Computed values

compound, space group, case, experiment, theory, remark, result
(100) Pd₂Y₃ surface, P4/mbm, film thickness 11.5 Å, -, r2SCAN+D3(BJ), -, γ_surf 1.46 J/m²
PtS₄Sn, C2/m, -, -, HSE06, -, median optical transition energy E_med 4.370 eV
(112̄0) Al₂NiPd₃Zr₂ surface, P3m1, film thickness 4.2 Å, -, PBEsol, -, calculated energy band gap 0.00 eV
CaSe₈Y₆, Fm3̄m, -, -, HSE06, -, formation energy from the elements -2.09 eV atom⁻¹
(100) Ga₃YZn surface, I4mm, film thickness 10.4 Å, -, r2SCAN, -, γ_surf 0.81 J/m²
(010) CoCu₂Sc₃ surface, Cmmm, film thickness 13.4 Å, -, r2SCAN, -, net spin moment 0.01 μB per atom
Au₃Ca₂Ga₄In, P4̄m2, "Ga-site Cd (Cd_Ga) (site 1 of 3), doped with 5% cadmium", -, PBEsol, -, N(E) within ~0.4 eV of EF 0.421 states/eV per atom
Ga₂GeMg₃O₈, Cm, "neutral O monovacancy (V_O) (site 4 of 8), 28-site supercell, all Δμ = 0 relative to the elemental phases", -, HSE06, doubtful: it includes the strain energy of another functional's geometry, energy of formation 5.86 eV
YB₆ (yttrium hexaboride), Pm3̄m, "(110) facet, film thickness 14.4 Å", "YB6 (Pm-3m): work function 2.22 eV (extrapolated to 0 K; increases linearly with temperature, thermionic emission)", LDA, -, E_vac − EF 5.44 eV
Hf₃Pt₂Se₁₀, C2/m, -, -, r2SCAN+D3(BJ), -, electron effective mass m* 0.53 m_e
Pd4Cu3Sn2, C2/m, "(001) surface, 15.9 Å film", -, HSE06, -, E_vac − EF 4.25 eV
AgLiCdSiSe3S, P1, -, -, GW (G0W0@r2SCAN), -, calculated energy band gap 2.38 eV